First-principles data

gaseous SnCl3(NC4H8), name: trichloro(pyrrolidino)tin / ωB97M-V//ωB97X-D3(BJ) / energy of the optimised anion relative to the vertically formed anion: -1.47 eV
H₂O₂ on clean Si(100)-p(2×2) with buckled dimers, adsorbed without dissociation, 0.85/nm² / r2SCAN+rVV10 (remark: at best metastable, as a reacted form is lower in r2SCAN+rVV10) / shortest O_ads–Si_surf bond distance: 1.92 angstrom / maximum adsorption-induced O–H bond length change: 0.034 angstrom / largest adsorption-induced change in O-O bond length: 0.013 angstrom
Li + Os system (two neutral atoms in free space), lowest potential curve found, separated-atom asymptote set to zero / scalar-relativistic PBE0 (remark: not checked against measurements; lacks spin-orbit coupling, which matters here) / E_int at R = 1.3 Å: 6.904 eV / E_int at R = 1.4 Å: 4.219 eV / E_int at R = 1.5 Å: 2.422 eV / E_int at R = 1.6 Å: 1.146 eV / E_int at R = 1.8 Å: -0.501 eV / E_int at R = 2 Å: -1.347 eV
loss of one H atom from adsorbed CHNH to the Al/Ni-terminated NiAl(110) surface, leaving HCN* and H* / harmonic transition-state theory on rev-vdW-DF2 (remark: this method missed its lab check on barriers) / log10 of the forward rate constant in s⁻¹ at 200 °C: 0.1 / log10 of the forward rate constant in s⁻¹ at 300 °C: 2.4 / log10 of the forward rate constant in s⁻¹ at 400 °C: 4.1 / log10 kb (s⁻¹ per site, unit coverages) at 300 °C: 2.5
tetragonal (P42/nmc) ZrO2 with N on 3.12% of the anion sites and H on 3.12% of the anion sites, no external stress, supercell composition Zr₃₂O₆₀N₂H₂ / DFT-r2SCAN (remark: the same calculation in r2SCAN+rVV10 missed its lab check) / tr(ε^S)/3 (static, relative): 51.4 / smallest eigenvalue of the static εr tensor at zero strain change: 19.5 / intermediate principal static dielectric constant at constant strain: 66.5 / maximum principal value of the clamped static dielectric tensor (constant strain): 68.4
aqueous oxidation of the Si-H bond of Si(OSiH3)3-H (a cluster model of silicon's native oxide) by HOCl, 3 more waters included explicitly, 1 mol dm⁻³ etchant, oxidation proceeds stepwise / ωB97M-V/SMD//B3LYP-D4 (remark: this method missed its lab check; in ωB97M-V/SMD it lies below a neighboring minimum, so is no barrier from that side) / free energy of TS1 (Si–O formation with H transfer) relative to the isolated reactants at 25 °C: 66.0 kJ mol⁻¹
the reaction cyclo[CCCHCHCH]* → CHCHCHCC* on Mo(111) / optB88-vdW//rev-vdW-DF2 (remark: not checked against measurements) / reaction energy for separately adsorbed reactants and products: -0.26 eV
antipolar orthorhombic (Pbca) ZrO₂ with Al on 6.25% of cation sites, compensating vacancies on 1.56% and uncompensated vacancies on 1.56% of O sites, stress-free, Zr₃₀Al₂O₆₂ SQS supercell, one configuration / r2SCAN+rVV10 / mean Bader charge on Al atoms: 2.59 e / mean Bader charge on Zr atoms: 2.64 e / mean Bader charge on O atoms: -1.36 e
W(110) bearing 0.9 terrace Cl per nm², etch step *WOCl2 + *Cl → WOCl3(g) (the W is an adatom, and takes Cl from the terrace), lateral cell area of 1.13 nm² / rev-vdW-DF2//r2SCAN+rVV10 (remark: not checked against measurements) / ΔE_rxn (to adsorbed products): 0.95 eV / reaction energy to the adsorbed product in its lowest form found: 0.67 eV
conversion of adsorbed Al(C₂H₅)₃ and adsorbed TaCl₅ into adsorbed Al(C₂H₅)₃Cl and adsorbed TaCl₄ on Al-terminated Al₃Ta(110) / harmonic transition-state theory on rev-vdW-DF2 (remark: this method missed its lab check on barriers; the program warned about an electronic state; close to its periodic image, so may depend on the cell's size; a lower path, on which other bonds change too, may exist; a much lower path may exist; no saddle was found on the path; further bonds break past the saddle) / common logarithm of the rate constant of the forward reaction in s⁻¹ per site, at 200 °C and unit coverages: -4.0 / common logarithm of the rate constant of the forward reaction in s⁻¹ per site, at 300 °C and unit coverages: -1.0 / common logarithm of the rate constant of the forward reaction in s⁻¹ per site, at 400 °C and unit coverages: 1.2 / log10 kb (s⁻¹ per site, unit coverages) at 300 °C: -8.3
gas-phase dissociative ionization e⁻ + InCl2(OSiMe3) → InCl2 + OSiMe3⁺ (rearranged) + 2 e⁻ / PBE0-D3(BJ)//ωB97X-D3(BJ) (remark: not checked against measurements) / thermochemical threshold at 0 K: 9.54 eV
TiN (titanium nitride) (#225), nickel on the nitrogen site, chemical potentials bounded by the elemental phases or spontaneous vacancy formation, competing compounds not considered / PBEsol on r2SCAN geometries (remark: not checked against measurements) / defect formation energy of dissolved Ni, Ti-rich chemical potentials, bulk Ni reference: 2.61 eV / defect formation energy of dissolved Ni, N-rich chemical potentials, bulk Ni reference: 5.14 eV
4H-SiC(0001) with 1 ML of H (one atop each surface Si), HfCl4 adsorbed, lateral cell area: 0.98 nm² / ωB97M-V//r2SCAN+rVV10 (remark: not checked against measurements; on the hexagonally stacked one of this polytype's two terraces) / adsorption energy for molecular (undissociated) adsorption, negative if favorable: -0.40 eV
dissociation of adsorbed SiFN(CH₃)₂ into adsorbed N(CH₃)₂ and SiF on the Si-terminated NiSi₂(111) surface / optB88-vdW//rev-vdW-DF2 (remark: the same calculation in rev-vdW-DF2 missed its lab check) / activation energy from the adsorbed reactant: 0.49 eV
reaction Rh(CH2CHCH2)(CO)2(g) + 3/2 N2H4(g) → Rh(s) + 3 HCN(g) + 2 CO(g) + 4 H2(g) / CCSD(T) with measured sublimation enthalpies / enthalpy change of the reaction at 298 K: 2.32 eV
aqueous cleavage of the Sn-O bond of Sn(OH)3-OGa(OH)2(H2O) (a cluster model of an oxide of In, Ga, Zn or Sn, such as IGZO or ITO) by HCl, 3 more waters included explicitly, 1 mol dm⁻³ etchant with its components already associated, metal first takes up the new ligand / ωB97M-V/SMD//B3LYP-D4 (remark: this method missed its lab check; the metal has fewer neighbors than in many solids, so may react far more easily than its film; the metal may hold too few waters; ωB97M-V's barriers on metals are below measured ones; forms with a further bridge, which can be much lower, were left out) / Gibbs energy of activation at 25 °C taken as the largest increase from the reactants or any preceding minimum: 51.8 kJ mol⁻¹ / log10(k_Eyring/s⁻¹) per bond at 25 °C with 1 mol/L pre-associated etchant: 3.7
gas-phase electron-impact dissociative ionization RuI(CO)₃ + e⁻ → I⁺ + Ru(CO)₃ + 2e⁻ / r2SCAN-D4//ωB97X-D3(BJ) (remark: not checked against measurements; includes a large, rough spin-orbit shift) / thermochemical threshold at 0 K: 12.86 eV
wurtzite gallium nitride, tungsten interstitial, net spin moment: 0 μB for charge +6, 1 μB for charge +5, metastable defect configuration for charge +5 / DFT-r2SCAN (remark: the same atoms are lower as another defect; an unsure charge correction; one charge would lose its carrier to a band; such values missed their lab check) / luminescence band width at 0 K for capture of an electron by the defect with charge +6: 0.35 eV
a free-standing (101) film of 8 cation layers cut from polar orthorhombic (Pca21) HfO2, polar axis c, at -3% biaxial strain, with 1 × (OH⁻ added on the positive face and H⁺ added on the negative face) per 34 Å² cell / r2SCAN+rVV10 (remark: not checked against measurements) / film-center polar displacement along the bulk polar direction divided by the bulk polar displacement: 108 % / magnitude of the cation off-centring relative to the anions, parallel to the surface, at the centre of the film: 0.224 angstrom / polar displacement Δz (cation minus anion) in the central layers of the slab, toward the positive surface: 0.243 angstrom
SiF4 adsorbed on Mo/Si-terminated tetragonal MoSi2(110) / detailed balance with unit sticking on r2SCAN+rVV10//rev-vdW-DF2 (remark: the same calculation in rev-vdW-DF2 missed its lab check on binding energies) / log10 of the desorption rate constant in s⁻¹ at 200 °C: 11.4 / log10 of the desorption rate constant in s⁻¹ at 300 °C: 11.9 / log10 of the desorption rate constant in s⁻¹ at 400 °C: 12.2
bare Ru(0001), reaction ZnEt* → Zn* + Et* (further dissociation; following ZnEt2 → ZnEt* + Et*; the grafted Zn is bonded to three Ru of the surface), 1.01 nm² cell / RPBE//r2SCAN+rVV10 (remark: not checked against measurements) / barrier height: 0.78 eV / reverse activation barrier Ea(rev): 0.21 eV
hydroxylated alpha-Al₂O₃ (0001) carrying 15.3 × 10¹⁴ bridging OH/cm², band of the Mo-O stretch of O bonded to Mo (one mode per cell) at the reacting site after the step O-H* + MoOCl4 → O-MoOCl3* + HCl, lateral cell size 1.4 nm² / rev-vdW-DF2 (remark: such values missed their lab check in r2SCAN+rVV10; the product may have lower forms) / wave number (harmonic): 973 1/cm
gaseous TeBr(NH2), name: amidobromotellurium / ωB97M-V//ωB97X-D3(BJ) / ΔE_relax (cation, neutral geometry → cation geometry): -0.21 eV / energy of the optimised anion relative to the vertically formed anion: -1.21 eV
Pd (Fm-3m), C migration by the interstitial mechanism, under 1 bar each of CH4 and H2, as if the solution stayed dilute and no compound formed / r2SCAN+rVV10 + harmonic transition-state theory on rescaled r2SCAN geometries and vibrations (remark: the same calculation in r2SCAN missed its lab check on diffusivities; run without spin, though r2SCAN would give the crystal moments) / common logarithm of the permeability coefficient in atoms per metre per second at 100 °C: -5.8 / common logarithm of the permeability coefficient in atoms per metre per second at 400 °C: 9.2
the Si adatom on Lu/Si-terminated CrB-type LuSi(001), ideal cut / r2SCAN + transition-state theory with r2SCAN vibrations (remark: this method missed its lab check on pure metals' adatoms; this ideal face wouldn't be stable in equilibrium) / log₁₀(D⊥ / cm² s⁻¹) of the defect at 300 °C, perpendicular to [100]: -17.7
amorphous SiBCN with 8% H (modelled as Si28B24N54C8H10), reaction Si-N + NH3 → Si-NH2 + H-N of one molecule with one Si-N bond, at one 1.75 Å bond picked as typical, with the attacked Si bonded to 4 N, and the leaving N to 3 Si at angles of 99° and 125° to the bond / r2SCAN+rVV10 (remark: not checked against measurements; the glass is a bond-switching model; this glass's gap and easiest reactions may be those of defects) / pre-reactive complex energy relative to the separated reactants (free molecule and empty glass): -0.65 eV
gas-phase DEA channel (CF₃)₂CO + e⁻ → CF₃CO + CF₃⁻, parent molecule: hexafluoroacetone / B2GP-PLYP-D3(BJ)//ωB97X-D3(BJ) (remark: not checked against measurements) / thermochemical threshold at 0 K: 1.71 eV
Ca + Zn system (two neutral atoms in free space), energy: CM frame, scattering: classical, potential: repulsive part, state: lowest found / scalar-relativistic PBE0 (remark: not checked against measurements) / elastic momentum-transfer cross section Qm at 100 eV: 3.48 Å² / elastic momentum-transfer cross section Qm at 300 eV: 2.00 Å² / elastic momentum-transfer cross section Qm at 1000 eV: 1.03 Å² / elastic momentum-transfer cross section Qm at 3000 eV: 0.519 Å²
InGaZnO₄ (IGZO) (#10), indium vacancy, ordered cations, ground-state configuration in each charge state / HSEsol (remark: not checked against measurements) / ΔV_rel (q = -2, EF = EV): 1.5 Å^3 / relaxation volume ΔV_rel of the -2 charge state, Fermi energy at the conduction band edge: -5.8 Å^3
Ta + Re system (two neutral atoms in free space), lowest potential curve found, separated-atom asymptote set to zero / scalar-relativistic Hartree-Fock (remark: not checked against measurements) / E_int at R = 1 Å: 268.0 eV
Si(001) with an overlayer of Si₃N₄, Si atom (bonded to 1 H at 1.48 Å and 3 Si at 2.31 to 2.33 Å; bonded to the added H; 5.4 Å into the Si from the interface) at a Si vacancy with added 2 H (charge 0; 4.3 Å into the Si from the interface) in a stack / HSE06 ΔSCF (remark: atoms' shifts narrowly missed their lab check; one small model of the interface; the frozen core made Si's shifts 12% too large in test molecules) / Si 2p BE shift (zero at the mean line inside defect-free Si): -0.16 eV
bare Co(0001) versus methylated amorphous SiO₂ (SiOCH model) with 2.8 Si-CH₃ per nm² and 1.4 OH per nm², initial uptake of bis(ethylcyclopentadienyl)ruthenium after the inhibitor aniline (100 Pa; a full layer wherever it stays), 10 Pa precursor partial pressure / transition-state theory on optB88-vdW//r2SCAN+rVV10 (no better than guessing on published processes) (remark: r2SCAN+rVV10 missed its lab check on sticking probabilities; first steps on ideal surfaces, not a film's selectivity; one patch of a glass that a learned potential made; the slab may have a lower form; this approach missed its lab check on selectivity; uptake on Co(0001) may be too high; uptake on SiOCH is rough) / lg of the substrate-to-substrate uptake rate ratio, Co(0001) divided by SiOCH, T = 250 °C: 10.1 / lg of the substrate-to-substrate uptake rate ratio, Co(0001) divided by SiOCH, T = 350 °C: 7.7